First-principles data

r2SCAN meta-GGA gives cubic beryllium aluminum boride (BeAlB) [F-43m, No. 216] a bulk modulus K of 146 GPa.